Simulation summary

When an Au(001) coating on RhSi(110) is calculated with r2SCAN+rVV10, the equilibrium wetting angle θ<sub>eq</sub> is 17 °. When HfZr2Ir2CuAl3 (Amm2) is calculated with r2SCAN, the principal EFG component V<sub>zz</sub> at the Ir site is 43.1 ×10²¹ V/m², the iridium electric field gradient (EFG) asymmetry parameter is 0.04, the Ir quadrupolar coupling magnitude is 849 MHz and the highest Ir NQR frequency is 425 MHz. We ran r2SCAN with HSE06 band edges on Ba on the Zr site in Ba<sub>7</sub>ZrB<sub>6</sub>O<sub>18</sub> (R-3, #148) (defect formation energy minimized over growth conditions) (remark: further charges may be stable) and found that its formation energy at the VBM for charge state -1 is 2.76 eV. We ran r2SCAN + spin-orbit coupling on Cr<sub>2</sub>V (Cmcm, #63) and found that its MAE density is 0.020 MJ/m³ and its magnetic anisotropy ΔE is 0.0016 meV per magnetic atom. We ran r2SCAN on monoclinic FeMoO₄F (C2/c, monoclinic) and found that its spin-wave velocity along the slowest direction is 2.3 km/s. When Ta2MnNi9 (P4/mmm) is calculated with r2SCAN + spin-orbit coupling, the MAE density is -0.45 MJ/m³ and the magnetic anisotropy ΔE is -0.39 meV per magnetic atom. We ran r2SCAN on 197Au Mössbauer spectroscopy of AuCoSb<sub>2</sub> (P-3m1, #164) and found that its ΔE<sub>Q</sub>(Au) is -1.99 mm/s, its principal EFG component V<sub>zz</sub> at the Au site is -18.8 ×10²¹ V/m² and its gold electric field gradient (EFG) asymmetry parameter is 0.00. When ScNiBaS<sub>3</sub> (P-1, #2) is calculated with r2SCAN shifted to the HSE06 gap, the direct absorption coefficient at 589 nm is 8.8 per μm. We ran r2SCAN on Mg2CoIrGe2 (Ibam) and found that its principal EFG component V<sub>zz</sub> at the Ir site is 12.6 ×10²¹ V/m², its iridium electric field gradient (EFG) asymmetry parameter is 0.15, its Ir quadrupolar coupling magnitude is 249 MHz and its highest Ir NQR frequency is 125 MHz. We ran r2SCAN on lithium iridate (Li<sub>2</sub>IrO<sub>3</sub>) (C2/c, #15) and found that its B/G is 1.85, its P-wave velocity V<sub>P</sub> is 5.46 km/s, its shear sound velocity is 3.06 km/s, its mean sound speed is 3.41 km/s, its Debye temperature is 491 K and its minimum lattice thermal conductivity κ<sub>min</sub> is 1.5 W/m-K. When the 197Au Mössbauer spectrum of PtAuIn2 (P-3m1) is calculated with r2SCAN, the ΔE<sub>Q</sub>(Au) is -4.11 mm/s, the principal EFG component V<sub>zz</sub> at the Au site is -38.8 ×10²¹ V/m² and the gold electric field gradient (EFG) asymmetry parameter is 0.00. We ran r2SCAN+rVV10 and r2SCAN on Sn<sub>2</sub>Sr<sub>5</sub>P<sub>6</sub> (Pbam, #55) and found that its polaron-renormalised hole mass is 0.69 m_e. When C<sub>26</sub>H<sub>10</sub>F<sub>2</sub>N<sub>4</sub>Se<sub>2</sub> (P-1, #2) is calculated with r2SCAN+rVV10 shifted to the HSE06 gap, the refractive index at a wavelength of 589 nm is 1.58. When full-Heusler Fe2TaAl (Fm-3m) is calculated with GW (G0W0@r2SCAN), the computed smallest direct band-gap energy E<sub>g</sub>,dir is 0.68 eV, the Z factor at the valence band edge is 0.70, the computed E<sub>g</sub> (with SOC) is 0.59 eV and the computed smallest direct gap including spin–orbit coupling (SOC) is 0.63 eV. We ran HSE06 on FeRh2S4 (Fd-3m) and found that its computed smallest direct band-gap energy E<sub>g</sub>,dir is 1.65 eV. When Zn<sub>4</sub>AuRh<sub>3</sub> (Pmmm, #47) is calculated with r2SCAN, the principal EFG component V<sub>zz</sub> at the Au site is 21.9 ×10²¹ V/m², the gold electric field gradient (EFG) asymmetry parameter is 0.27, the Au quadrupolar coupling magnitude is 289 MHz and the highest Au NQR frequency is 146 MHz.